According to r²SCAN, Pt₂CoMo (Pmmn) has a largest atomic moment of 1.84 μB, a magnetisation of 0.00 T, a size of the spin polarisation at Fermi level of 0.00 % and a lead of parallel spins over the best other order of -17 meV per magnetic atom.
At the r2SCAN+U level, ZnNiFeGaO5 (P3m1) shows a shear modulus of 45 GPa and a Young's modulus of 125 GPa.
At the HSE level, ThBeN₂ (I4̄2d) shows a computed band gap of 2.26 eV.
At the r2SCAN+U+rVV10 level, Ni₃NaO₆ (Pmm2) shows a computed band gap of 0.64 eV.